Calculated properties

With PBE, we obtain for cubic perovskite GeTiO3 a bulk modulus of 181 GPa. With MACE-MPA-0 (machine-learned potential), we obtain for rhombohedral LaScCO [R3m] a bulk modulus of 112 GPa. Calculations on orthorhombic Zr2NbO6 [Immm] with SevenNet-l3i5 (machine-learned potential) yield a bulk modulus of 265 GPa. Calculations on tetragonal Pb2TiSnO6 [P4mm] with rVV10 yield a bulk modulus of 74 GPa.